DFT results

Er$_{2}$Cr$_{2}$C$_{3}$ in C2/m
functional: DFT (r2SCAN)
Er 5d electron count per atom (filled states): 2.0
Cr 3d electron count per atom (filled states): 5.0
Cr 3d-band center vs. E$_{F}$ (occupied states): -2.79 eV
C 2p electron count per atom (filled states): 3.2
C 2p-band center vs. E$_{F}$ (occupied states): -3.65 eV

Sr$_{6}$UO$_{8}$ in Fm-3m
functional: r²SCAN+U
U 6d electron count per atom (filled states): 1.6
barycentre of the filled part of the U 6d band referenced to the valence band edge E$_{v}$: -4.98 eV
U 5f electron count per atom (filled states): 2.8
barycentre of the filled part of the U 5f band referenced to the valence band edge E$_{v}$: -1.43 eV
O 2p electron count per atom (filled states): 5.2
barycentre of the filled part of the O 2p band referenced to the valence band edge E$_{v}$: -4.13 eV

HfTi$_{3}$N$_{4}$ in Pm-3m
functional: DFT (r2SCAN)
Hf 5d electron count per atom (filled states): 2.3
Hf 5d-band center vs. E$_{F}$ (occupied states): -5.24 eV
Ti 3d electron count per atom (filled states): 2.5
Ti 3d-band center vs. E$_{F}$ (occupied states): -3.78 eV
N 2p electron count per atom (filled states): 4.2
N 2p-band center vs. E$_{F}$ (occupied states): -5.53 eV

C$_{2}$H$_{16}$N$_{2}$Na$_{4}$O$_{16}$P$_{4}$Zn in P-1
functional: r²SCAN+rVV10
O 2p electron count per atom (filled states): 5.1
barycentre of the filled part of the O 2p band referenced to the valence band edge E$_{v}$: -2.62 eV
N 2p electron count per atom (filled states): 3.8
barycentre of the filled part of the N 2p band referenced to the valence band edge E$_{v}$: -6.57 eV
H 1s electron count per atom (filled states): 0.4
barycentre of the filled part of the H 1s band referenced to the valence band edge E$_{v}$: -6.42 eV

Y$_{4}$Au$_{5}$Zn$_{3}$ in Pm
functional: DFT (r2SCAN)
Y 4d electron count per atom (filled states): 2.3
Y 4d-band center vs. E$_{F}$ (occupied states): -2.50 eV
Au 5d electron count per atom (filled states): 9.6
Au 5d-band center vs. E$_{F}$ (occupied states): -5.03 eV
Zn 3d electron count per atom (filled states): 10
Zn 3d-band center vs. E$_{F}$ (occupied states): -7.42 eV

Zr$_{2}$Pd$_{3}$Cu in P4mm
functional: DFT (r2SCAN)
Zr 4d electron count per atom (filled states): 2.9
Zr 4d-band center vs. E$_{F}$ (occupied states): -2.59 eV
Pd 4d electron count per atom (filled states): 9.2
Pd 4d-band center vs. E$_{F}$ (occupied states): -3.38 eV
Cu 3d electron count per atom (filled states): 9.7
Cu 3d-band center vs. E$_{F}$ (occupied states): -3.07 eV

Ba2LaAg in P4mm
functional: DFT (r2SCAN)
Ag 4d electron count per atom (filled states): 9.8
Ag 4d-band center vs. E$_{F}$ (occupied states): -4.90 eV

Ta$_{4}$FeNi in I422
functional: DFT (r2SCAN)
Ta 5d electron count per atom (filled states): 4.0
Ta 5d-band center vs. E$_{F}$ (occupied states): -2.22 eV
Fe 3d electron count per atom (filled states): 6.9
Fe 3d-band center vs. E$_{F}$ (occupied states): -1.84 eV
Ni 3d electron count per atom (filled states): 8.7
Ni 3d-band center vs. E$_{F}$ (occupied states): -2.83 eV

Zr$_{3}$Co$_{2}$PtAl$_{3}$ in P-62m
functional: DFT (r2SCAN)
Al 3p electron count per atom (filled states): 2.4
Al 3p-band center vs. E$_{F}$ (occupied states): -2.94 eV

LiPb$_{2}$SbTe$_{4}$ in P2/m
functional: r²SCAN+rVV10
Te 5s electron count per atom (filled states): 1.8
barycentre of the filled part of the Te 5s band referenced to the valence band edge E$_{v}$: -10.96 eV
Te 5p electron count per atom (filled states): 4.5
barycentre of the filled part of the Te 5p band referenced to the valence band edge E$_{v}$: -2.38 eV

Fe$_{4}$Pt$_{5}$Ag in P4/mmm
functional: DFT (r2SCAN)
Fe 3d electron count per atom (filled states): 6.5
Fe 3d-band center vs. E$_{F}$ (occupied states): -3.38 eV
Pt 5d electron count per atom (filled states): 9.1
Pt 5d-band center vs. E$_{F}$ (occupied states): -3.56 eV
Ag 4d electron count per atom (filled states): 9.8
Ag 4d-band center vs. E$_{F}$ (occupied states): -4.50 eV

B2 ScRh
functional: DFT (r2SCAN)
Sc 3d electron count per atom (filled states): 1.8
Sc 3d-band center vs. E$_{F}$ (occupied states): -2.74 eV
Rh 4d electron count per atom (filled states): 8.4
Rh 4d-band center vs. E$_{F}$ (occupied states): -2.97 eV

C$_{16}$H$_{24}$N$_{6}$O$_{22}$ in P-1
functional: r²SCAN+rVV10
C 2p electron count per atom (filled states): 2.0
barycentre of the filled part of the C 2p band referenced to the valence band edge E$_{v}$: -5.60 eV
H 1s electron count per atom (filled states): 0.4
barycentre of the filled part of the H 1s band referenced to the valence band edge E$_{v}$: -7.29 eV
O 2p electron count per atom (filled states): 4.7
barycentre of the filled part of the O 2p band referenced to the valence band edge E$_{v}$: -3.50 eV

LaMgSi$_{3}$ in Cmcm
functional: DFT (r2SCAN)
La 5d electron count per atom (filled states): 2.4
La 5d-band center vs. E$_{F}$ (occupied states): -2.82 eV
La 4f electron count per atom (filled states): 0.2
La 4f-band center vs. E$_{F}$ (occupied states): -1.39 eV
Si 3p electron count per atom (filled states): 3.0
Si 3p-band center vs. E$_{F}$ (occupied states): -3.87 eV

Sr$_{2}$Ag$_{4}$InGa$_{3}$ in P-4m2
functional: DFT (r2SCAN)
Ga 4s electron count per atom (filled states): 1.5
Ga 4s-band center vs. E$_{F}$ (occupied states): -6.19 eV
Ga 4p electron count per atom (filled states): 2.6
Ga 4p-band center vs. E$_{F}$ (occupied states): -2.27 eV

Ca6Al7 in R-3m
functional: DFT (r2SCAN)
Al 3p electron count per atom (filled states): 2.6
Al 3p-band center vs. E$_{F}$ (occupied states): -2.43 eV

BaHg2Tl2 in P42/mnm
functional: DFT (r2SCAN)
Ba 5p electron count per atom (filled states): 6.0
Ba 5p-band center vs. E$_{F}$ (occupied states): -14.39 eV
Hg 5d electron count per atom (filled states): 9.9
Hg 5d-band center vs. E$_{F}$ (occupied states): -7.52 eV
Tl 6s electron count per atom (filled states): 1.6
Tl 6s-band center vs. E$_{F}$ (occupied states): -6.05 eV

Na$_{2}$C$_{3}$O$_{2}$ in C2/c
functional: DFT (r2SCAN)
C 2p electron count per atom (filled states): 2.6
barycentre of the filled part of the C 2p band referenced to the valence band edge E$_{v}$: -2.65 eV
O 2p electron count per atom (filled states): 4.8
barycentre of the filled part of the O 2p band referenced to the valence band edge E$_{v}$: -2.85 eV

Ba3Sr in Cmcm
functional: DFT (r2SCAN)
Ba 5p electron count per atom (filled states): 6.0
Ba 5p-band center vs. E$_{F}$ (occupied states): -14.66 eV

C$_{18}$H$_{26}$N$_{2}$O$_{10}$P$_{2}$ in P-1
functional: r²SCAN+rVV10
O 2p electron count per atom (filled states): 4.9
barycentre of the filled part of the O 2p band referenced to the valence band edge E$_{v}$: -2.72 eV
N 2p electron count per atom (filled states): 3.5
barycentre of the filled part of the N 2p band referenced to the valence band edge E$_{v}$: -6.39 eV

C$_{14}$H$_{4}$N$_{2}$O$_{8}$Pb$_{2}$ in C2/c
functional: r²SCAN+rVV10
Pb 6s electron count per atom (filled states): 1.9
barycentre of the filled part of the Pb 6s band referenced to the valence band edge E$_{v}$: -4.99 eV
Pb 6p electron count per atom (filled states): 0.9
barycentre of the filled part of the Pb 6p band referenced to the valence band edge E$_{v}$: -3.20 eV
C 2p electron count per atom (filled states): 2.4
barycentre of the filled part of the C 2p band referenced to the valence band edge E$_{v}$: -5.32 eV

C21H30AuF6Sb in R3
functional: r²SCAN+rVV10
Sb 5p electron count per atom (filled states): 0.8
barycentre of the filled part of the Sb 5p band referenced to the valence band edge E$_{v}$: -6.18 eV
H 1s electron count per atom (filled states): 0.7
barycentre of the filled part of the H 1s band referenced to the valence band edge E$_{v}$: -4.58 eV
F 2p electron count per atom (filled states): 5.6
barycentre of the filled part of the F 2p band referenced to the valence band edge E$_{v}$: -4.09 eV

La3InSn3 in C2/m
functional: DFT (r2SCAN)
In 5p electron count per atom (filled states): 2.0
In 5p-band center vs. E$_{F}$ (occupied states): -2.87 eV
Sn 5s electron count per atom (filled states): 1.3
Sn 5s-band center vs. E$_{F}$ (occupied states): -7.31 eV
Sn 5p electron count per atom (filled states): 2.7
Sn 5p-band center vs. E$_{F}$ (occupied states): -2.15 eV

Ba$_{2}$Zn$_{3}$Sn in Fmmm
functional: DFT (r2SCAN)
Sn 5p electron count per atom (filled states): 4.3
Sn 5p-band center vs. E$_{F}$ (occupied states): -1.66 eV

CsAgMn$_{2}$I$_{8}$ in R-3
functional: r²SCAN+U+rVV10
I 5p electron count per atom (filled states): 5.4
I 5p-band center vs. E$_{F}$ (occupied states): -1.71 eV

CaBi$_{2}$S$_{2}$F$_{4}$ in I4/mmm
functional: DFT (r2SCAN)
F 2p electron count per atom (filled states): 5.7
barycentre of the filled part of the F 2p band referenced to the valence band edge E$_{v}$: -4.04 eV

Mn2GaN in P63/mmc
functional: DFT (r2SCAN)
N 2p electron count per atom (filled states): 4.3
N 2p-band center vs. E$_{F}$ (occupied states): -5.74 eV

monoclinic ordered Rb0.5K1.5CuAs in Pm
functional: r²SCAN+rVV10
Rb 4p electron count per atom (filled states): 6.0
barycentre of the filled part of the Rb 4p band referenced to the valence band edge E$_{v}$: -12.12 eV
K 3p electron count per atom (filled states): 6.0
barycentre of the filled part of the K 3p band referenced to the valence band edge E$_{v}$: -14.88 eV
Cu 3d electron count per atom (filled states): 9.8
barycentre of the filled part of the Cu 3d band referenced to the valence band edge E$_{v}$: -1.99 eV

CuSi64 in R-3m
functional: DFT (r2SCAN)
Cu 3d electron count per atom (filled states): 9.7
Cu 3d-band center vs. E$_{F}$ (occupied states): -4.88 eV
Si 3p electron count per atom (filled states): 2.8
Si 3p-band center vs. E$_{F}$ (occupied states): -4.59 eV

CrPt8Cu2 in C2/m
functional: DFT (r2SCAN)
Cr 3d electron count per atom (filled states): 4.9
Cr 3d-band center vs. E$_{F}$ (occupied states): -2.14 eV
Pt 5d electron count per atom (filled states): 9.0
Pt 5d-band center vs. E$_{F}$ (occupied states): -3.47 eV
Cu 3d electron count per atom (filled states): 9.7
Cu 3d-band center vs. E$_{F}$ (occupied states): -2.35 eV

Na$_{2}$Ba$_{6}$Nb$_{2}$O$_{9}$(PO$_{4}$)$_{2}$ in P-3m1
functional: DFT (r2SCAN)
O 2p electron count per atom (filled states): 5.1
barycentre of the filled part of the O 2p band referenced to the valence band edge E$_{v}$: -2.34 eV

La4IrPt in C2/c
functional: DFT (r2SCAN)
La 5d electron count per atom (filled states): 2.1
La 5d-band center vs. E$_{F}$ (occupied states): -1.92 eV
La 4f electron count per atom (filled states): 0.2
La 4f-band center vs. E$_{F}$ (occupied states): -2.28 eV
Ir 5d electron count per atom (filled states): 7.9
Ir 5d-band center vs. E$_{F}$ (occupied states): -2.84 eV